DFT results

We ran PBEsol on HSE06 geometries on a titanium-on-aluminum substitution in wurtzite aluminium nitride (charge -1, spin 1, about C3v symmetry, nucleus: Al with 4 N at 1.85 to 1.92 Å, 2.93 Å from the atom with the most spin, mean of 3 alike) (remark: the isotropic part lacks core polarization) and found that its isotropic ²⁷Al hyperfine coupling a is 9.97 MHz and its axial ²⁷Al hyperfine coupling b (A∥ = a + 2b) is 0.37 MHz.